Computed values

| Crystal | Space group | Case | Method | Remark | Result |
|---|---|---|---|---|---|
| MnFe3Pt | Fmm2 | - | LDA | doubtful: the cells may differ in a second way, such as a distortion that only some of them made, so their differences needn't come from the stated change | density of states within about 0.4 eV of the Fermi level 1.167 states/eV per atom; spin polarisation near the Fermi level -5.38 %; largest spin moment on one atom 2.753 μB |
| Fe₃Co₄NiB₄ | Amm2 | cobalt-site copper (Cu(Co)) (next to 4 B, 2 Co and 9 Fe), 1 in 12 | PBEsol | - | density of states within about 0.4 eV of the Fermi level 0.926 states/eV per atom; spin polarisation near the Fermi level -32.86 %; net spin moment of the cell 25.1 μB; largest spin moment on one atom 1.845 μB |
| Ta4CuTe4Se4 | I-4m2 | - | HSE06 | - | density of states within about 0.4 eV of the Fermi level 0.572 states/eV per atom |
| LaYAgAl | F-43m | - | optB88-vdW | - | density of states within about 0.4 eV of the Fermi level 0.927 states/eV per atom |
| CsCl-type YZn | - | zinc-site gallium (Ga(Zn)), 1 in 16 | PBEsol | - | density of states within about 0.4 eV of the Fermi level 0.894 states/eV per atom |
| Ag₄In | I4/m | silver-site lithium (Li(Ag)), 25% Li | vdW-DF2 | - | density of states within about 0.4 eV of the Fermi level 0.312 states/eV per atom |
| Pb6Se5 | C2/m | - | PBEsol | - | density of states within about 0.4 eV of the Fermi level 0.229 states/eV per atom |
| Ba3BiO | Pm-3m | - | r2SCAN | doubtful | density of states within about 0.4 eV of the Fermi level 0.599 states/eV per atom |
| L12 Pt₃Al | - | aluminum-site beryllium (Be(Al)), 1 in 8 | r²SCAN+D3(BJ) | - | density of states within about 0.4 eV of the Fermi level 0.594 states/eV per atom |
| Ta₃V₂N₅ | P6̄m2 | neutral missing nitrogen atom (Va(N)) (site 3 of 3), 40-atom cell | HISS | - | density of states within about 0.4 eV of the Fermi level 0.134 states/eV per atom |
| Nb₂W₂S₇Se | P1 | sulfur-site iodine (I(S)) (site 6 of 7), 1 in 28 | r²SCAN+D3(BJ) | - | density of states within about 0.4 eV of the Fermi level 0.419 states/eV per atom |
| TaPd₅Zn₄ | P4/mmm | neutral missing zinc atom (V(Zn)) (site 1 of 2), 40-atom cell | r²SCAN+D3(BJ) | - | density of states within about 0.4 eV of the Fermi level 0.325 states/eV per atom |
| Y₂Ni₄GeSb₃ | P4̄m2 | antimony-site bismuth (Bi(Sb)) (4-fold site), 1 in 12 | r2SCAN | - | density of states within about 0.4 eV of the Fermi level 0.466 states/eV per atom |
| Ca2Sc2AlZn7 | Pm | far pair | HISS | doubtful: the average over energy may be far from the value at the Fermi level itself, and can even change the other way | density of states within about 0.4 eV of the Fermi level 0.359 states/eV per atom |
| MgScRhIn₃ | Pmma | - | r²SCAN+SOC | - | density of states within about 0.4 eV of the Fermi level 0.295 states/eV per atom |
| Li₃Zn₅Ag₆ | Amm2 | - | vdW-DF3-opt1 | - | density of states within about 0.4 eV of the Fermi level 0.289 states/eV per atom |
| Ba15LaBi4Se8 | Pm | - | PBEsol | - | density of states within about 0.4 eV of the Fermi level 0.711 states/eV per atom |
| Sc₈ZrN₆ | R3̄ | neutral missing scandium atom (V(Sc)) (6-fold site), 30-atom cell | HSE12s | - | density of states within about 0.4 eV of the Fermi level 0.289 states/eV per atom |
| La₂FeIn₈ | P4/mmm | lanthanum-site potassium (K(La)), 1 in 8 | HSE06 | not the ground state | density of states within about 0.4 eV of the Fermi level 0.390 states/eV per atom; spin polarisation near the Fermi level -1.83 %; largest spin moment on one atom 3.107 μB |
| ordered Ge₂.₅Si₁.₅C₃ | Cm | - | LDA | - | density of states within about 0.4 eV of the Fermi level 0.096 states/eV per atom |
| Pd₅Ag₂ | C2/c | - | HSE06 | - | density of states within about 0.4 eV of the Fermi level 0.702 states/eV per atom |
| LaPtPdIn | R3m | indium-site cadmium (Cd(In)), 1 in 8 | PBEsol | - | density of states within about 0.4 eV of the Fermi level 0.486 states/eV per atom |
| FeCo₂ | P4/mmm | - | r2SCAN | - | density of states within about 0.4 eV of the Fermi level 0.648 states/eV per atom; spin polarisation near the Fermi level -59.04 %; largest spin moment on one atom 3.019 μB |
| 2H-tantalum disulfide | P6₃/mmc | sulfur-site tin (Sn(S)), 25% Sn | r²SCAN+rVV10 | - | density of states within about 0.4 eV of the Fermi level 0.538 states/eV per atom |
| Y₂RhPd | P4/mmm | - | HSE06 | - | density of states within about 0.4 eV of the Fermi level 0.476 states/eV per atom |
| Sc₁₀TaGe₅ | Amm2 | middle pair | HSE06 | - | density of states within about 0.4 eV of the Fermi level 0.531 states/eV per atom |
| C11b Cr2Al | I4/mmm | Nb substituting for Al, 1 in 9 | optB88-vdW | - | density of states within about 0.4 eV of the Fermi level 0.773 states/eV per atom |
| ordered Si₀.₅Sn₀.₅ | P2/m | neutral missing tin atom (V(Sn)) (next to 3 Si and 1 Sn), 24-atom cell | HSE06 | - | density of states within about 0.4 eV of the Fermi level 0.198 states/eV per atom |
| NbMo₃W₂CN₅ | Pm | - | r2SCAN | - | density of states within about 0.4 eV of the Fermi level 0.413 states/eV per atom; energy of mixing from NbW5CN5 and NbMo5CN5 in the Pm structure -13.61 meV/atom |
| Si₈CGe₇ | Pm | silicon-site tin (Sn(Si)) (site 3 of 8), 1 in 16 | HISS | - | density of states within about 0.4 eV of the Fermi level 0.032 states/eV per atom |
| MgLaSn | I4/mmm | - | HSE06 | doubtful: the average over energy may be far from the value at the Fermi level itself, and can even change the other way | density of states within about 0.4 eV of the Fermi level 0.385 states/eV per atom |
| Nb₁₄VSn | P4/mmm | - | optB88-vdW | - | density of states within about 0.4 eV of the Fermi level 1.177 states/eV per atom |